At the r2SCAN+rVV10 level, α-PbO₂-type TiO₂ with 4 Hf substituted for Ti per 8 formula units (SG P1, 1 SQS cell, unstressed) (remark: not checked against measurements; the α-PbO2-type cell's phonons weren't tested) shows a shortest lattice constant of 4.737 Å, a middle lattice constant of 5.036 Å, a longest lattice constant of 5.575 Å, a volume per formula unit of 33.24 Å³ and a largest displacement from an ideal site of 0.24 Å.
According to HSE06+rVV10 on r2SCAN+rVV10 geometries, one Zn atom on a free-standing pristine SnS₂ monolayer with the octahedral 1T structure (remark: the same calculation in r2SCAN+rVV10 missed its lab check; may not be converged) has an energy relative to the free atom (at the transition state for passing through) of 2.66 eV.